* Ti3Pt3Ge2Si in Imm2, biaxial ε_∥ = +0.8%, (001) plane: r2SCAN lattice parameter a 4.220 Å, length of lattice vector b 12.67 Å, unit-cell parameter c 5.869 Å, volumetric mass density 9.552 g/cm³, mean NN distance 2.545 Å, shortest center-to-vertex distance in the Pt coordination polyhedron 2.518 Å
* Zn2CdSe3 in Cmc2_1: HSE06 formation energy -0.83 eV per atom
* rock-salt TiN in Fm-3m: PBEsol density of states within about 0.2 eV of the Fermi energy 0.401 states/eV per atom, average band velocity magnitude at E_F 7.327 10⁵ m/s
* Hf3GeN in Cmcm, (100)-plane biaxial strain: +1.6%, cell clamped out of plane: r2SCAN mean NN distance 2.361 Å, shortest center-to-vertex distance in the N coordination polyhedron 2.242 Å, distance from nitrogen to the furthest atom in its first coordination sphere 2.297 Å
* vacancy-ordered double perovskite Rb2SeBr6, uniaxially strained by +2.4% along [111], zero transverse strain: LAK computed electronic band gap 2.25 eV
* NaCa3Ta2O9 in P-3m1: MACE-MPA-0 (machine-learned potential) lowest zone-center optical phonon frequency (negative if imaginary) -205.8 1/cm
* Y3Co2In3 in P-62m: PBEsol atomic volume 21.1 A^3/atom
* coesite (SiO2) in C2/c, (100)-plane biaxial strain: +2%, cell clamped out of plane: non-SCC DFTB (tight binding) energy difference ΔE with respect to the unstrained lattice 7.862 meV per atom, average in-plane stress (σ_xx + σ_yy)/2 (tensile > 0) 5.921 GPa
* La3Cu2Sn4 in C2/m, on the lattice of La3Au2Sn4: PBEsol bulk elastic modulus 53 GPa
* Sr4Ag4AsPBi2 in P3m1: r2SCAN formation energy -0.76 eV per atom
* Cs2NaVClF5 in I4mm, ferromagnetic (001) sheets with alternating magnetization: PBEsol magnetization M 0.00 μB/atom
* W4Pd in Fmmm: r2SCAN formation energy 0.08 eV per atom
* Tl2VSCl5 in I4mm, cell parameters taken from Tl2TaSCl5: LAK electron band mass 2.40 m0
* Pd8Sn2Bi in C2/m, +0.8% [100] uniaxial strain: HSE06 atomic volume 16.9 A^3/atom
* Ti6CoNi in P-6m2: PBEsol formation energy -0.02 eV per atom
* HfZr2Pd4Ge2Si2 in Immm: PET-OMat-S (machine-learned potential) formation energy -0.82 eV per atom